First-principles data

compound; symmetry; system; theory; result
Pd6TeS5; R32; -; DFT-HSE06; density of states within about 0.4 eV of the Fermi level 0.446 states/eV per atom
Zr5Ga4; P63/mcm; -; HSEsol; density of states within about 0.4 eV of the Fermi level 0.674 states/eV per atom
C14 TiZn2; P63/mmc; Ni substituting for Zn (12-fold site), 1 in 24; DFT-HSE06; "density of states within about 0.4 eV of the Fermi level 0.361 states/eV per atom; spin polarisation near the Fermi level -4.34 %; net spin moment of the cell 18.57 μB; largest spin moment on one atom 1.345 μB"
K3ZnF6; P-1; -; DFT-r2SCAN; density of states within about 0.4 eV of the Fermi level 0.577 states/eV per atom
Ge4P5N3; R3; -; PBEsol+D3(BJ); density of states within about 0.4 eV of the Fermi level 0.213 states/eV per atom
Sc8As4S3; C2/m; neutral scandium vacancy defect (next to 2 As and 3 S), 30-atom supercell; DFT-PBEsol; density of states within about 0.4 eV of the Fermi level 0.397 states/eV per atom
Ba2Rh5Ge4; Fmmm; neutral barium self-interstitial, 33-atom supercell; DFT-r2SCAN; density of states within about 0.4 eV of the Fermi level 0.357 states/eV per atom
Nb14MoRh; P4/mmm; -; DFT-PBEsol; density of states within about 0.4 eV of the Fermi level 1.019 states/eV per atom
WMoRu4Ir2; Amm2; -; DFT-r2SCAN; density of states within about 0.4 eV of the Fermi level 0.663 states/eV per atom
Ti6CN2O3; P-1; neutral carbon on the nitrogen site, 36-atom supercell; HISS; density of states within about 0.4 eV of the Fermi level 0.303 states/eV per atom
Fe4Pt3Ni; C2/m; -; DFT-PBEsol; "density of states within about 0.4 eV of the Fermi level 0.800 states/eV per atom; spin polarisation near the Fermi level -25.03 %; shear modulus (Hill average) 102.7 GPa; Young's modulus (Hill average) 267.9 GPa; largest spin moment on one atom 2.840 μB; Poisson's ratio (Hill average) 0.304"
Mg2PdAu4Zn; P4/mmm; mercury replacing gold, 1-in-16 replacement; DFT (LDA); density of states within about 0.4 eV of the Fermi level 0.304 states/eV per atom
NbIr; P4/mmm; -; DFT-HSE06; density of states within about 0.4 eV of the Fermi level 0.642 states/eV per atom
Sc4SnC2Se; P-6m2; neutral carbon vacancy defect, 32-atom supercell; OFR2; density of states within about 0.4 eV of the Fermi level 0.354 states/eV per atom
YAg7Al5; C2; gallium replacing aluminum (next to 6 Ag and 4 Al), 1-in-10 replacement; DFT-PBEsol; density of states within about 0.4 eV of the Fermi level 0.292 states/eV per atom
Zn3Al; I4/mmm; indium replacing aluminum, 1-in-8 replacement; AM05; density of states within about 0.4 eV of the Fermi level 0.319 states/eV per atom
CoIrCu4In6; C2/m; -; DFT-r2SCAN; density of states within about 0.4 eV of the Fermi level 0.340 states/eV per atom
TiPd3; I4/mmm; neutral titanium vacancy defect, 32-atom supercell; r²SCAN+SOC; density of states within about 0.4 eV of the Fermi level 0.693 states/eV per atom
Sr3MgP; Pm-3m; -; DFT-PBEsol; density of states within about 0.4 eV of the Fermi level 0.906 states/eV per atom
La2RuPt3As4; P-4m2; -; DFT-r2SCAN; density of states within about 0.4 eV of the Fermi level 0.483 states/eV per atom
GaAlNAs; P2221; neutral Al vacancy, 32-atom cell; DFT (LDA); density of states within about 0.4 eV of the Fermi level 0.213 states/eV per atom
(010)-oriented TiIr surface; Cmcm; 12.2 Å thick film; DFT (LDA); density of states within about 0.4 eV of the Fermi level 1.024 states/eV per atom
RuCo2NiAl4; C2; copper replacing nickel, 1-in-4 replacement; vdW-DF2; density of states within about 0.4 eV of the Fermi level 0.396 states/eV per atom
MoSi7C8; I-4m2; Sb substituting for Si (site 1 of 2), 1 in 14; TM; "density of states within about 0.4 eV of the Fermi level 0.214 states/eV per atom; spin polarisation near the Fermi level -2.59 %; net spin moment of the cell 3.876 μB; largest spin moment on one atom 1.403 μB"
Co2GaGe2; P-3m1; -; DFT-r2SCAN; density of states within about 0.4 eV of the Fermi level 0.388 states/eV per atom
Pd7Sn; Fm-3m; -; DFT-PBEsol; density of states within about 0.4 eV of the Fermi level 1.119 states/eV per atom
SrLaGa2; P-1; indium replacing gallium (8-fold site), 1-in-16 replacement; DFT-PBEsol; density of states within about 0.4 eV of the Fermi level 0.833 states/eV per atom
Mg6YAg4; P-6m2; neutral silver vacancy defect (9-fold site), 33-atom supercell; HISS; density of states within about 0.4 eV of the Fermi level 0.350 states/eV per atom
SrAuSbSe3; P21/m; neutral antimony vacancy defect, 24-atom supercell; DFT (LDA); density of states within about 0.4 eV of the Fermi level 0.386 states/eV per atom
A15 V3Sn; Pm-3n; arsenic replacing tin, 1-in-8 replacement; DFT-r2SCAN; density of states within about 0.4 eV of the Fermi level 1.155 states/eV per atom
HfTiTe4; Imma; In substituting for Hf, 1 in 4; r²SCAN+SOC; density of states within about 0.4 eV of the Fermi level 0.360 states/eV per atom
Sr2NiSi3; Pmm2; iron replacing nickel, 1-in-4 replacement; rev-vdW-DF2; "density of states within about 0.4 eV of the Fermi level 0.469 states/eV per atom; spin polarisation near the Fermi level -10.29 %; net spin moment of the cell 2.032 μB; largest spin moment on one atom 2.029 μB"